Nb3ReS4Se4 [P3m1], +2% (0001) biaxial strain; LDA (remark: doubtful); density of states within about 0.4 eV of the Fermi energy 0.665 states/eV per atom
Ge2ScSbTe5 [Cm]; r²SCAN; formation energy from the elements -0.41 eV per atom